Simulation summary

Task: estimate the RPBE result for hexagonal Ga3PAs2 (10-10) (P6_3mc, hexagonal) (film 10.2 angstroms in thickness).
Answer: ionization potential 4.72 eV

Q: What does optB88-vdW give for the (010) surface of In3GaN4 (Cm) (3.4 Å film)?
A: The ionization potential is 5.45 eV.